Simulation summary

PET-OMat-S (machine-learned potential) predicts that Mo₂N₄TaW (space group P3m1, No. 156) has a bulk modulus of 344 GPa.
rigid-ion Morse (force field) gives GeMg₂O₆Sn (space group R3, No. 146) a bulk modulus of 175 GPa.
PW91 predicts that Mg3P2 (space group P-3m1) has a bulk modulus of 60 GPa.
PET-MAD-S 1.6+D3(BJ) (machine-learned potential) predicts that Al₂BNP₂ (space group P3m1, No. 156) has a bulk modulus of 121 GPa.